Calculated properties

- Ti2AuGa (space group Cmcm): DFT-r2SCAN E$_{f}$ -0.52 eV atom⁻¹
- SrMgGe2 (space group Pnma): DFT-r2SCAN E$_{f}$ -0.53 eV atom⁻¹
- orthorhombic Mo$_{3}$Co$_{4}$Si$_{5}$ (space group Pmm2): DFT-r2SCAN E$_{f}$ -0.25 eV atom⁻¹
- monoclinic GeSb$_{2}$Se$_{6}$ (space group P2$_{1}$/m): r²SCAN+rVV10 E$_{f}$ -0.21 eV atom⁻¹
- trigonal MnHf$_{3}$Te$_{4}$ (space group P$\bar{3}$m1): r²SCAN+rVV10 E$_{f}$ -0.49 eV atom⁻¹
- tetragonal MnNb$_{2}$MoN$_{2}$ (space group P4mm): DFT-r2SCAN E$_{f}$ -0.81 eV atom⁻¹
- tetragonal Pt$_{2}$MnAl (space group I4/mmm): DFT-r2SCAN E$_{f}$ -0.91 eV atom⁻¹
- tetragonal FeNi$_{2}$Au (space group P4/nmm): DFT-r2SCAN E$_{f}$ 0.04 eV atom⁻¹